Computed values

Task: estimate the r²SCAN+rVV10 result for α-PbO2-type calcium chloride.
Answer: hull distance 8 meV atom⁻¹, cohesive energy 4.41 eV per atom and crystal density 2.26 g cm⁻³
In experiments on CaCl2 (Pnnm), the cohesive energy is 296 kcal/mol. In experiments on CaCl2 (hydrophilite, Pnnm), the density is 2.15 g/cm³.

Task: estimate the r2SCAN meta-GGA result for YCuP2 (P4/nmm).
Answer: Y 4d orbital occupancy per atom 2.2, Cu 3d orbital occupancy per atom 9.7, centre of gravity of the occupied Cu 3d states with respect to the Fermi energy -3.36 eV, P 3p orbital occupancy per atom 3.8 and centre of gravity of the occupied P 3p states with respect to the Fermi energy -3.45 eV

Task: estimate the r²SCAN+rVV10 result for C11H19NO4 (P1).
Answer: ratio of bulk modulus to shear modulus 1.79, speed of sound (longitudinal) 4.15 km/s, shear-wave speed cs 2.35 km/s, mean sound velocity vm 2.61 km/s, Debye temperature (ΘD) 386 K and minimum lattice contribution to the thermal conductivity 1.2 W m⁻¹ K⁻¹

Q: What does r2SCAN meta-GGA give for Zr8Co3Au (C222)?
A: The d ln μ/d ln V of the magnetic moment μ is 12.8 and the bulk modulus −V(∂P/∂V) is 96.0 GPa.

Q: What does r2SCAN meta-GGA give for Zr3Ni2RhZn3 (P-62m) (remark: metallic, and in good metals electrons carry most of the heat)?
A: The ratio of bulk modulus to shear modulus is 3.15, the speed of sound (longitudinal) is 5.08 km/s, the shear-wave speed cs is 2.40 km/s, the mean sound velocity vm is 2.70 km/s, the Debye temperature (ΘD) is 320 K and the minimum lattice contribution to the thermal conductivity is 0.87 W m⁻¹ K⁻¹.

Q: What does r2SCAN meta-GGA give for Mn5Co24 (I-43m)?
A: The elastic tensor component C11 is 306 GPa, the elastic tensor component C12 is 135 GPa and the elastic tensor component C44 is 60.0 GPa.

Q: What does r2SCAN meta-GGA give for HfZr6Bi2 (P-62m)?
A: The dNN(Hf–Zr) is 2.78 Å and the dNN(Zr–Bi) is 3.02 Å.

Q: What does r2SCAN meta-GGA give for FeCuZn4 (C2/m)?
A: The dNN(Cu–Zn) is 2.59 Å and the dNN(Fe–Zn) is 2.62 Å.

Task: estimate the r2SCAN meta-GGA result for LaY2Au3 (P4/mmm).
Answer: ωp 4.94 eV, √⟨v_F²⟩ 5.98 ×10⁵ m/s, electrical resistivity times electron MFP 12.6 ×10⁻¹⁶ Ω m², smallest intraband plasma frequency 3.68 eV, ωp,max 5.46 eV and resistivity–mean free path product along the best axis 10.5 ×10⁻¹⁶ Ω m²

Task: estimate the r2SCAN meta-GGA result for Hf4NiPd (P4/mcc).
Answer: average net Bader charge per Hf atom 0.82 e, average net Bader charge per Ni atom -1.71 e and average net Bader charge per Pd atom -1.56 e

Task: estimate the r2SCAN meta-GGA result for Ir2CuGa2 (P4/mbm).
Answer: dNN(Ir–Ga) 2.48 Å and dNN(Ir–Cu) 2.68 Å

Q: What does r2SCAN meta-GGA give for ordered Zr0.25Ti0.75Zn2 (P3m1)?
A: The Fermi-level DOS projected onto Zr 4d orbitals (per eV per Zr atom) is 0.91, the Fermi-level DOS projected onto Ti 3d orbitals (per eV per Ti atom) is 1.02 and the Fermi-level DOS projected onto Zn 3d orbitals (per eV per Zn atom) is 0.015.

Q: What does r2SCAN meta-GGA give for Cr3As (Pm-3n)?
A: The volume per atom is 13.1 Å3/atom.

Task: estimate the r²SCAN+rVV10 result for Ba2Ta2S7 (C2/m).
Answer: electron effective mass 1.50 m_e

Task: estimate the r2SCAN meta-GGA result for BaSrLa4O8 (Pmc2_1).
Answer: elastic shear modulus 41.8 GPa, E 106 GPa, transverse contraction ratio 0.27, crystal density 6.22 g cm⁻³, bulk modulus −V(∂P/∂V) 69.1 GPa and universal anisotropy index A^U 0.58

Task: estimate the r²SCAN+rVV10 result for SrTe3 (P4/mmm).
Answer: VLT (10 nm film) 76 %, spectral extent of optical hyperbolicity 0.00 eV and average imaginary part of the interband relative permittivity (800–2500 nm) 0.70

Task: estimate the r2SCAN meta-GGA result for Ba2Au3 (R-3m).
Answer: enthalpy of formation -0.79 eV per atom

Task: estimate the r2SCAN meta-GGA result for Pa(BH4)3 (Fm-3c).
Answer: mean atoms-in-molecules (AIM) basin volume for Pa 20.1 Å³, mean atoms-in-molecules (AIM) basin volume for B 3.6 Å³ and mean atoms-in-molecules (AIM) basin volume for H 9.9 Å³

Q: What does r2SCAN meta-GGA give for Au2InSb (Pm)?
A: The Im ε_inter at ħω = 0.5 eV is 76, the Im ε_inter at ħω = 0.75 eV is 74, the Im ε_inter at ħω = 1 eV is 62, the Im ε_inter at ħω = 1.25 eV is 44, the Im ε_inter at ħω = 1.5 eV is 42 and the Im ε_inter at ħω = 2 eV is 19.

Q: What does r2SCAN meta-GGA give for La5ScIn6 (Immm)?
A: The Fermi-level DOS projected onto La 5d orbitals (per eV per La atom) is 0.63, the Fermi-level DOS projected onto La 4f orbitals (per eV per La atom) is 0.067, the Fermi-level DOS projected onto Sc 3d orbitals (per eV per Sc atom) is 0.67, the Fermi-level DOS projected onto In 5s orbitals (per eV per In atom) is 0.033 and the Fermi-level DOS projected onto In 5p orbitals (per eV per In atom) is 0.22.

Q: What does r2SCAN meta-GGA give for BaZnB2O5 (C2)?
A: The hydrostatic pressure coefficient of the energy gap is 62.3 meV/GPa, the calculated volume deformation potential of the band gap aV is -3.42 eV, the calculated change in the smallest direct energy gap per unit volumetric strain is -3.52 eV and the bulk modulus −V(∂P/∂V) is 54.9 GPa.

Task: estimate the r2SCAN meta-GGA result for ordered RhGe0.5Si0.5 (P2_1/m).
Answer: real part of the dielectric constant at a wavelength of 633 nm 18 and imaginary part of the dielectric constant at a wavelength of 633 nm 15

Task: estimate the r2SCAN meta-GGA result for La5In2Sn (I4/mcm).
Answer: d ln μ/d ln V of the magnetic moment μ 5.27 and bulk modulus −V(∂P/∂V) 39.6 GPa

Task: estimate the r2SCAN meta-GGA result for TmCuAs2 (P4/nmm).
Answer: centre of gravity of the occupied As 4p states with respect to the Fermi energy -3.40 eV